According to DFT (PBEsol), La2SiGeO7 (space group Cm) has a wavenumber of the lowest-lying optical phonon at the Brillouin zone centre (negative if imaginary) of 58.09 1/cm. At the PET-OMat-S (machine-learned potential) level, tetragonal Co-Ag-Al compound CoAgAl2 (space group P4/mmm) shows a wavenumber of the lowest-lying optical phonon at the Brillouin zone centre (negative if imaginary) of 82.07 1/cm. According to PET-MAD-S 1.6 (machine-learned potential), tetragonal HfSi5N8 (space group I-4) has a wavenumber of the lowest-lying optical phonon at the Brillouin zone centre (negative if imaginary) of 96.84 1/cm. At the PET-OMat-S (machine-learned potential) level, FePb2TaO6 (space group Fm-3m) (remark: not the ground state) shows a wavenumber of the lowest-lying optical phonon at the Brillouin zone centre (negative if imaginary) of -49.16 1/cm. At the r2SCAN meta-GGA level, tetragonal PtSe (platinum selenide) (space group P4_2/mmc) (in the PtS lattice) shows a wavenumber of the lowest-lying optical phonon at the Brillouin zone centre (negative if imaginary) of 90.81 1/cm. At the r2SCAN meta-GGA level, tetragonal HfSiSe (space group P4/nmm) ((001)-plane biaxial strain: -2%) (remark: doubtful: it relaxed to a cell whose proportions differ from the given one's by over 8%) shows a wavenumber of the lowest-lying optical phonon at the Brillouin zone centre (negative if imaginary) of 77.88 1/cm. At the DFT (PBEsol) level, cubic antiperovskite Ca3NP shows a wavenumber of the lowest-lying optical phonon at the Brillouin zone centre (negative if imaginary) of 104.8 1/cm. According to MACE-MPA-0 (machine-learned potential), tetragonal K2PdF4 (potassium palladium fluoride) (space group I4/mmm) has a wavenumber of the lowest-lying optical phonon at the Brillouin zone centre (negative if imaginary) of 72.84 1/cm. According to PET-MAD-S 1.6+D3(BJ) (machine-learned potential), rhombohedral Al4C3 (space group R-3m) ((0001)-plane biaxial strain: +3%) has a wavenumber of the lowest-lying optical phonon at the Brillouin zone centre (negative if imaginary) of 175.0 1/cm. According to PET-MAD-S 1.6 (machine-learned potential), ScInN2 (space group P3m1) has a wavenumber of the lowest-lying optical phonon at the Brillouin zone centre (negative if imaginary) of 73.46 1/cm. According to PET-OMAD-S (machine-learned potential), tetragonal KCsBrI (space group P4mm) has a wavenumber of the lowest-lying optical phonon at the Brillouin zone centre (negative if imaginary) of 28.44 1/cm. At the SevenNet-l3i5+D3(BJ) (machine-learned potential) level, hexagonal Cu2InGaO4 (copper indium gallium oxide) (space group P-6m2) (-0.75% [0001] uniaxial strain) shows a wavenumber of the lowest-lying optical phonon at the Brillouin zone centre (negative if imaginary) of 25.76 1/cm. According to SevenNet-l3i5 (machine-learned potential), monoclinic HfTa3O8 (hafnium tantalum oxide) (space group C2/m) has a wavenumber of the lowest-lying optical phonon at the Brillouin zone centre (negative if imaginary) of -133.4 1/cm. At the rigid-ion Morse (force field) level, tetragonal CaBaSn2O6 (calcium barium tin oxide) (space group P4/mmm) shows a wavenumber of the lowest-lying optical phonon at the Brillouin zone centre (negative if imaginary) of -42.28 1/cm. According to GFN1-xTB (tight binding), tungstenite (WS2) (space group P6_3/mmc) (remark: doubtful: it relaxed to a cell whose proportions differ from the given one's by over 8%) has a wavenumber of the lowest-lying optical phonon at the Brillouin zone centre (negative if imaginary) of 23.55 1/cm. According to GFN1-xTB (tight binding), orthorhombic Al3P2As (space group Imm2) has a wavenumber of the lowest-lying optical phonon at the Brillouin zone centre (negative if imaginary) of 87.83 1/cm. At the DFT (PBEsol) level, trigonal PbSnSSe (space group P3m1) shows a wavenumber of the lowest-lying optical phonon at the Brillouin zone centre (negative if imaginary) of 39.72 1/cm. At the DFT (PBE) level, hexagonal TaNb2C3 (tantalum niobium carbide) (space group P-6m2) shows a wavenumber of the lowest-lying optical phonon at the Brillouin zone centre (negative if imaginary) of 79.41 1/cm. At the SevenNet-l3i5 (machine-learned potential) level, tetragonal HfRu2TiO8 (hafnium ruthenium titanium oxide) (space group P4mm) shows a wavenumber of the lowest-lying optical phonon at the Brillouin zone centre (negative if imaginary) of -195.8 1/cm. According to r2SCAN meta-GGA, LaBi2O4Cl (space group P4/mmm) (+2.25% shear strain between [110] and [001]) has a wavenumber of the lowest-lying optical phonon at the Brillouin zone centre (negative if imaginary) of 51.89 1/cm. According to DFT-LDA, InAlPAs (space group R3m) (-1.5% biaxial strain in the (0001) plane) has a wavenumber of the lowest-lying optical phonon at the Brillouin zone centre (negative if imaginary) of 66.51 1/cm. At the DFT (PBE) level, MgZnO2 (space group R-3m) (+2.4% uniaxial strain along [0001]) shows a wavenumber of the lowest-lying optical phonon at the Brillouin zone centre (negative if imaginary) of 138.6 1/cm and a mean electronic dielectric constant ε∞ of 4.107. According to SevenNet-l3i5 (machine-learned potential), CdIn2GeO6 (space group P-6m2) has a wavenumber of the lowest-lying optical phonon at the Brillouin zone centre (negative if imaginary) of -145.0 1/cm. According to PET-MAD-S 1.6 (machine-learned potential), orthorhombic In3GaSe4 (indium gallium selenide) (space group Cmmm) (in the In3GaTe4 lattice) has a wavenumber of the lowest-lying optical phonon at the Brillouin zone centre (negative if imaginary) of -94.49 1/cm. At the rev-vdW-DF2 level, a sheet of MoTeSe shows a wavenumber of the lowest-lying optical phonon at the Brillouin zone centre (negative if imaginary) of 86.44 1/cm. At the DFT (PBEsol) level, β-Mg3As2 shows a wavenumber of the lowest-lying optical phonon at the Brillouin zone centre (negative if imaginary) of 109.4 1/cm. At the DFT (PBEsol) level, ZrSiO4 (space group P2) shows a wavenumber of the lowest-lying optical phonon at the Brillouin zone centre (negative if imaginary) of 49.89 1/cm, a mean electronic dielectric constant ε∞ of 3.040 and a static refractive index n(0) averaged over directions of 1.744. Measurements on ZrSiO4 (phase not stated) find an electronic permittivity of 3.8 (from refractive index squared). Measurements on ZrSiO4 (zircon) find a refractive index of 1.923 (at 589 nm, birefringent). At the DFT (PBE) level, Cd2SeTe (space group P3m1) shows a wavenumber of the lowest-lying optical phonon at the Brillouin zone centre (negative if imaginary) of 30.72 1/cm. At the DFT-LDA level, 3R-MoS2 (space group R3m) (at 2 GPa) shows a wavenumber of the lowest-lying optical phonon at the Brillouin zone centre (negative if imaginary) of 299.3 1/cm. At the PET-OMat-S (machine-learned potential) level, Cs2AgYBr6 (space group P4/mmm) shows a wavenumber of the lowest-lying optical phonon at the Brillouin zone centre (negative if imaginary) of 12.89 1/cm. According to DFT (PBEsol), In2PAs (space group P-4m2) has a wavenumber of the lowest-lying optical phonon at the Brillouin zone centre (negative if imaginary) of 56.11 1/cm. At the r2SCAN meta-GGA level, tetragonal CaPbZr2O6 (calcium lead zirconium oxide) (space group P4/mmm) shows a wavenumber of the lowest-lying optical phonon at the Brillouin zone centre (negative if imaginary) of -157.2 1/cm.